| Compound | Space group | Case | Functional | Remark | Result |
|---|---|---|---|---|---|
| orthorhombic Hg2 Mg1 S2 Se1 | No. 36 | - | PET-OMat-S (machine-learned potential) | - | formation enthalpy -0.53 eV atom⁻¹ |
| Pd5S | C2/m | - | WC | - | atomic volume 14.5 Å³ per atom |
| cubic LiTiRhSn intermetallic | No. 216 | - | DFT-r2SCAN | - | K_0 139 GPa |
| trigonal scandium titanium bismuth phosphide ScTi3Bi2P2 | No. 164 | P3m1 ordered phase, 2% dissimilar pairs | PET-OMAD-S (machine-learned potential) | - | atomic volume 19.0 Å³ per atom |
| trigonal S4 Sn3 Te2 | No. 164 | - | DFT (LDA) | doubtful: it includes the strain energy of another functional's geometry | formation enthalpy -0.31 eV atom⁻¹ |
| rhombohedral potassium cadmium arsenide K4CdAs2 | No. 166 | - | DFT-HSE06 | - | theoretical lowest direct bandgap 1.292 eV; direction-averaged hole mass m_h (harmonic mean) 1.776 m0; G_VRH 7.82 GPa; Hill Young's modulus E_H 20.09 GPa; elastic stiffness constant C11 28.18 GPa; elastic stiffness constant C12 8.94 GPa |
| Mn2IrCo2PdAl2 | P4mm | - | optPBE-vdW | - | density of states within about 0.4 eV of the Fermi energy 0.518 states/eV per atom; spin polarization near the Fermi level 47.39 %; maximum site-projected spin moment 3.315 μ_B |
| hexagonal C1 Sb1 V2 | No. 194 | under biaxial strain of +4.5% in the (0001) plane | DFT-r2SCAN | - | perpendicular strain ε_⊥ along the (0001) normal -3.686 % |
| 4H-ZnS | P63mc | +3.6% shear strain between [0001] and [1-100] | Stillinger-Weber (force field) | - | strain energy per atom 1.710 meV/atom; shearing stress 0.794 GPa |
| rhombohedral Al3 As1 Ga4 P6 | No. 160 | under biaxial strain of +0.5% in the (10-10) plane | DFT-r2SCAN | - | atomic volume 20.8 Å³ per atom |
| hexagonal Ba3 C3 N3 Rh1 | No. 176 | P = 2 GPa | DFT-r2SCAN | - | direction-averaged hole mass m_h (harmonic mean) 1.289 m0 |
| tetragonal ordered Cs0.5Na0.5MgP | No. 99 | - | PBEsol+SOC | - | direction-averaged hole mass m_h (harmonic mean) 0.709 m0 |
| trigonal As6 B1 Ga2 In3 | No. 156 | - | PET-OMAD-S (machine-learned potential) | - | K_0 61 GPa |
| tetragonal Cu2 K1 O4 P1 | No. 121 | - | DFT-HSE06 | doubtful: it includes the strain energy of another functional's geometry | formation enthalpy -1.63 eV atom⁻¹ |
| tetragonal La1 Ni1 Rh1 Sb1 Sn1 | No. 129 | - | DFT-PBEsol | - | length of lattice vector a 4.395 angstrom; cell parameter along the c axis 10.42 angstrom; D_calc 8.930 g/cm^3; mean nearest-neighbor separation 2.681 angstrom |
| tetragonal strontium yttrium fluoride SrYF5 | No. 123 | - | DFT-PBEsol | - | D_calc 5.028 g/cm^3; mean nearest-neighbor separation 2.377 angstrom; length of lattice vector a 3.777 angstrom; cell parameter along the c axis 6.287 angstrom; mean bond length between the Y site and its 8 nearest neighbours 2.260 angstrom |
| trigonal CuCo3Au3In3 intermetallic | No. 156 | - | PET-OMat-S (machine-learned potential) | - | G_VRH 18.32 GPa; Hill Young's modulus E_H 51.77 GPa; elastic stiffness constant C11 135.1 GPa; elastic stiffness constant C12 110.3 GPa; elastic stiffness constant C13 57.55 GPa; elastic stiffness constant C33 173.7 GPa |
| monoclinic bismuth chromium bromide BiCrBr6 | No. 5 | - | DD-RSH-CAM | - | theoretical energy gap 3.53 eV |
| trigonal Al6 S1 Se5 | No. 156 | under biaxial strain of -3% in the (0001) plane | EV93 | - | direction-averaged hole mass m_h (harmonic mean) 0.794 m0 |
| tetragonal AlCrRh4Ga2 intermetallic | No. 123 | - | HISS | - | net spin moment 0.02 Bohr magnetons per atom |
| rhombohedral lead aluminum zirconium oxide PbAl2ZrO6 | No. 155 | - | QSGW | - | theoretical energy gap 4.32 eV |
| Nb2TiTa2C5 | R3m | - | SevenNet-l3i5 (machine-learned potential) | - | atomic volume 11.1 Å³ per atom |
| cubic rubidium cobalt hydride Rb3CoH6 | No. 225 | - | DFT-PBEsol | - | static k value 8.5 |
| hexagonal LaV2 intermetallic | No. 191 | - | HISS | not the ground state; doubtful | theoretical energy gap 0.00 eV |